Computed values

| Compound | Space group | System | Theory | Result |
|---|---|---|---|---|
| Au2Zn3Ga3 | R32, No. 155 | - | PET-OMAD-S (machine-learned potential) | arithmetic mean of the Voigt and Reuss shear moduli 32.93 GPa; VRH Young's modulus 88.81 GPa; second-order elastic constant C11 140.9 GPa; second-order elastic constant C12 75.35 GPa; second-order elastic constant C13 76.70 GPa; second-order elastic constant C33 139.5 GPa |
| Hf3AuN | Pm-3m, No. 221 | (110)-plane biaxial strain: +2% | PBEsol | volume per atom 16.9 Å^3/atom |
| Co7Ir | P4/mmm, No. 123 | - | vdW-DF-C09 | total magnetic moment per atom 1.56 Bohr magnetons per atom |
| Ti2NbRuN4 | P-6m2, No. 187 | - | MS-PBEl | formation energy -0.72 eV/atom |
| TaV7 | I4/mmm, No. 139 | +1.5% shear, axes [001] and [100] | r²SCAN | average nearest-neighbor distance ⟨d_NN⟩ 2.584 Å; minimum first-shell coordination distance d_min of V 2.558 Å; d_max from V to its first coordination shell 3.166 Å |
| AlGa3TeSeS2 | P1, No. 1 | ordered P1 structure with 0% unlike-atom pairs | HSE06+D3 | volume per atom 25.0 Å^3/atom |
| GeBi4STe6 | P-3m1, No. 164 | - | r2SCAN+rVV10 | electron effective mass 0.26 m_e |
| Ce2Pt4ZnPb3 | P-4m2, No. 115 | - | PBEsol | mass per unit volume 13.41 g/cc; average nearest-neighbor distance ⟨d_NN⟩ 2.786 Å; lattice constant a 4.197 Å; lattice constant c 12.29 Å; average Pb-site bond length (first coordination sphere) 2.713 Å |